reaction Rh(MeCp)(chd)* + O* → Rh(MeCp)* + cyclo[CH(O)CH2CH2CHCHCH]* on Rh(111), chd: 1,3-cyclohexadiene by optB88-vdW//rev-vdW-DF2 (remark: this method puts whole depositions too far uphill) => reaction energy relative to isolated adsorbed species, without coadsorbate interactions -1.72 eV